Calculated properties

TiIn (P4/mmm); LAK; computed VBM–CBM gap: 0.00 eV
Al2PAs (P3m1), constrained to the Ga2PAs lattice; B3LYP; computed VBM–CBM gap: 3.09 eV
Sc3Al2N5 (R-3m), (0001) in-plane biaxial strain of +2.4%, no out-of-plane cell relaxation; vdW-DF-cx; computed VBM–CBM gap: 0.47 eV
ZnWO4 (zinc tungstate) (P2/c); DFT (PBE); computed VBM–CBM gap: 2.85 eV